crystal, space group, case, method, result
orthorhombic AsBa2IS3, "Pnma, no. 62", iodine antisite on the sulfur site (IS), the study of a defect in DD-RSH-CAM (with r²SCAN+rVV10's lattice and size correction), "DD-RSH-CAM donor ionization energy 2.13 eV; defect acceptor level above the VBM (DD-RSH-CAM) 2.65 eV; min(E_T − E_V, E_C − E_T) for the deepest defect level in DD-RSH-CAM 2.00 eV"
orthorhombic LaRbS4Si, "Pnma, no. 62", -, G₀W₀@r²SCAN (with r²SCAN's spin-orbit coupling added), "calculated G0W0+SOC direct band gap 4.55 eV; calculated direct QP gap minus fundamental QP gap (G_0W_0, SOC included) 0.03 eV"
Zn3Ni36FeO40, P-1, -, hybrid DFT (HSE06), ρ 6.80 g/cm^3; energy relative to competing phases 15 meV per atom
orthorhombic C2CoEr, "Amm2, no. 38", -, DFT (r2SCAN), ρ 8.98 g/cm^3; energy relative to competing phases -63 meV per atom; D(E_F) 0.35 per eV per atom
orthorhombic CeFe6Ga6, "Immm, no. 71", -, DFT (r2SCAN), K_0 109 GPa
sulvanite Cu3S4Ta, -, carriers: holes, "HSE06 with spin-orbit coupling where it matters, averaged at 300 K, over all directions", average effective mass of holes with the HSE06 hybrid functional 1.02 m0
orthorhombic Ge4Mo3Sc2, "Pnma, no. 62", -, DFT (r2SCAN), equilibrium crystal shape (ECS) elongation 1.02; Wulff shape flatness 1.011; percentage of total facet area from the dominant form in the equilibrium morphology 20 %; weighted surface energy of the Wulff shape 1.75 J/m2; formation energy E_f of 5 nm NPs -0.347 eV/atom; Wadell sphericity of the Wulff polyhedron 0.96
τ-B6Ni20Ti3, -, "(3 1 1) facet, spin-unpolarized", DFT (r2SCAN), surface energy γ 2.73 J/m2